DFT results

* BaHfZnAs3 in P2_1/m, monoclinic: r²SCAN+rVV10 5p orbital population per Ba atom (occupied states) 6.0, DOS-weighted average of E − EF over occupied Ba 5p states -13.05 eV, 5d orbital population per Hf atom (occupied states) 2.9, 3d orbital population per Zn atom (occupied states) 10, DOS-weighted average of E − EF over occupied Zn 3d states -7.02 eV, 4s orbital population per As atom (occupied states) 1.7
* Rb2PtI2Cl4 in I4/mmm, tetragonal: r²SCAN+rVV10 3p orbital population per Cl atom (occupied states) 5.5, centroid of the occupied Cl 3p PDOS (E_VBM = 0) -2.53 eV
* C20H14F4I2N2O4 in P-1, triclinic: r²SCAN+rVV10 2p orbital population per N atom (occupied states) 3.6, centroid of the occupied N 2p PDOS (E_VBM = 0) -3.95 eV, 5p orbital population per I atom (occupied states) 4.8, centroid of the occupied I 5p PDOS (E_VBM = 0) -1.57 eV, 2p orbital population per F atom (occupied states) 5.2, centroid of the occupied F 2p PDOS (E_VBM = 0) -6.37 eV
* Ag4Cl3F in Pmmn: r2SCAN meta-GGA 4d orbital population per Ag atom (occupied states) 9.9, centroid of the occupied Ag 4d PDOS (E_VBM = 0) -2.31 eV, 3p orbital population per Cl atom (occupied states) 5.6, centroid of the occupied Cl 3p PDOS (E_VBM = 0) -3.52 eV, 2p orbital population per F atom (occupied states) 5.7, centroid of the occupied F 2p PDOS (E_VBM = 0) -3.48 eV
* CsNa3I4 in Cmmm: r²SCAN+rVV10 5p orbital population per Cs atom (occupied states) 6.0, centroid of the occupied Cs 5p PDOS (E_VBM = 0) -6.90 eV, 5p orbital population per I atom (occupied states) 5.7, centroid of the occupied I 5p PDOS (E_VBM = 0) -0.82 eV
* CoPdAs4 in P2/m, monoclinic: r2SCAN meta-GGA 3d orbital population per Co atom (occupied states) 7.9, DOS-weighted average of E − EF over occupied Co 3d states -1.98 eV, 4d orbital population per Pd atom (occupied states) 9.0, DOS-weighted average of E − EF over occupied Pd 4d states -4.13 eV, 4s orbital population per As atom (occupied states) 1.7, DOS-weighted average of E − EF over occupied As 4s states -11.09 eV
* La2PtAuZn4 in Amm2: r2SCAN meta-GGA 5d orbital population per Au atom (occupied states) 9.6, DOS-weighted average of E − EF over occupied Au 5d states -5.21 eV, 3d orbital population per Zn atom (occupied states) 10, DOS-weighted average of E − EF over occupied Zn 3d states -7.38 eV
* Ba2PtZn3Ge4 in P-4m2, tetragonal: r2SCAN meta-GGA 5p orbital population per Ba atom (occupied states) 6.0, DOS-weighted average of E − EF over occupied Ba 5p states -13.33 eV, 5d orbital population per Pt atom (occupied states) 9.1, DOS-weighted average of E − EF over occupied Pt 5d states -3.18 eV, 3d orbital population per Zn atom (occupied states) 10, DOS-weighted average of E − EF over occupied Zn 3d states -7.49 eV
* Sc2TiRu5Si2 in P4/mbm: r2SCAN meta-GGA 3d orbital population per Sc atom (occupied states) 1.7, DOS-weighted average of E − EF over occupied Sc 3d states -1.95 eV, 3d orbital population per Ti atom (occupied states) 2.7, DOS-weighted average of E − EF over occupied Ti 3d states -1.99 eV, 4d orbital population per Ru atom (occupied states) 7.5, DOS-weighted average of E − EF over occupied Ru 4d states -2.34 eV
* C15H21NO3 in P2_1, monoclinic: r²SCAN+rVV10 2p orbital population per C atom (occupied states) 2.8, centroid of the occupied C 2p PDOS (E_VBM = 0) -5.42 eV, 1s orbital population per H atom (occupied states) 0.7, centroid of the occupied H 1s PDOS (E_VBM = 0) -5.54 eV, 2p orbital population per O atom (occupied states) 4.3, centroid of the occupied O 2p PDOS (E_VBM = 0) -4.60 eV
* La2AgGa in P4/mmm, tetragonal: r2SCAN meta-GGA 5d orbital population per La atom (occupied states) 2.2, DOS-weighted average of E − EF over occupied La 5d states -1.79 eV, 4f orbital population per La atom (occupied states) 0.2, DOS-weighted average of E − EF over occupied La 4f states -1.24 eV, 4d orbital population per Ag atom (occupied states) 9.7, DOS-weighted average of E − EF over occupied Ag 4d states -5.00 eV
* C3H5N5 in P21/c: r²SCAN+rVV10 2p orbital population per C atom (occupied states) 2.1, centroid of the occupied C 2p PDOS (E_VBM = 0) -6.01 eV, 1s orbital population per H atom (occupied states) 0.6, centroid of the occupied H 1s PDOS (E_VBM = 0) -7.17 eV, 2p orbital population per N atom (occupied states) 4.0, centroid of the occupied N 2p PDOS (E_VBM = 0) -4.19 eV